Calculated properties

Compound  Theory  Distance to the nearest Mo atom (at the easiest hop's saddle) [Å]  Height above the clean surface's outermost atom (at the easiest hop's saddle) [Å]  Bader charge (at the easiest hop's saddle) [e]  Magnitude of its Hirshfeld spin moment (at the easiest hop's saddle) [μB]
adsorbed Ni monomer on Mo(110) stretched biaxially by 1.5%  r²SCAN+rVV10  2.33  1.79  -0.38  0.00